First-principles data

Q: What does PBEsol give for Te on the Mg site in magnesium cyanamide [R-3m] (1/8 substitution)?
A: The calculated widest gap near the Fermi level is 1.324 eV and the calculated gap between filled and empty levels is 1.324 eV.

Task: estimate the HSE06 result for a neutral Ni interstitial in TlNiGaF6 [P312] (27-atom cell).
Answer: calculated widest gap near the Fermi level 1.331 eV, calculated gap between filled and empty levels 1.331 eV, net spin moment of the cell 6 μB and largest spin moment on one atom 1.794 μB

Q: What does PBEsol give for Cs2MoOCl5 [I4mm] (remark: doubtful)?
A: The calculated widest gap near the Fermi level is 0.951 eV.

Task: estimate the GW (G0W0@r2SCAN) result for Zn on the Tl site in ReTl2Cl6 [Fm-3m] (1/8 substitution) (remark: not the ground state; doubtful: the cell's symmetry or starting geometry may have kept it from a lower structure).
Answer: calculated widest gap near the Fermi level 1.100 eV and calculated gap between filled and empty levels 1.100 eV

Task: estimate the DD-RSH-CAM result for CdPb3S4 [Imm2].
Answer: calculated widest gap near the Fermi level 1.432 eV and calculated gap between filled and empty levels 1.432 eV

Q: What does HSE06 give for Sb substituting for Te in PbCd3Se3Te [Pmm2] (1 in 4)?
A: The calculated widest gap near the Fermi level is 1.624 eV and the calculated gap between filled and empty levels is 0.000 eV.

Task: estimate the LDA result for P on the N site in Sn2CN2O [Pccn] (1/16 substitution).
Answer: calculated widest gap near the Fermi level 1.047 eV and calculated gap between filled and empty levels 1.047 eV

Q: What does HISS give for a neutral S-on-Pt antisite (next to 1 S and 5 Se) in a sheet of Pt2SSe3 (24-atom cell)?
A: The calculated widest gap near the Fermi level is 1.760 eV and the calculated gap between filled and empty levels is 1.760 eV.